Simulation summary

r2SCAN+rVV10 run on clean GaN(10-10) surface, etch step SF6(g) → F (on 1 Ga) + SF5 (on 1 N) (SF6 breaking its S-F bond), simulation cell of 0.99 nm² finished: pre-reaction highest occupied energy level of the slab with respect to vacuum = -5.87 eV, energy of the lowest unoccupied state of the initial slab, referenced to vacuum = -3.95 eV
r²SCAN run on Si at the coincidence interface between Ir(111) and bcc Ta(110), one impurity atom per 0.77 nm², near-coincidence match of 6:5 surface cells, in-plane rotation 19.5°, misfit accommodated by straining the tantalum 0.8% and -1.3% (remark: this method missed its lab check; an idealized interface, with no sites tried inside the Ta; the conductor would break within itself first) finished: Rice-Wang strengthening energy per solute atom (positive = strengthening, negative = embrittling), solute remaining on the Ir surface = -0.67 eV, change in work of separation per unit area (solute on the Ir fracture surface) = -0.14 J m⁻²